Computed values

Q: What does HSE06 on r2SCAN geometries give for an O atom (bonded to 3 Ga; 3.21 Å from the defect) at an O vacancy (charge 0; the missing O was bonded to 1 In, 1 Ga and 1 Zn; nearest metals Ga at 1.5 Å, In at 1.9 Å, Zn at 3.0 Å, Zn at 3.4 Å and Zn at 3.7 Å) in InGaZnO4 (amorphous, low density, 5.24 g/cm³) (remark: such values missed their lab check; a learned potential made the glass)?
A: The quadrupole coupling C_Q of ¹⁷O is 4.65 MHz.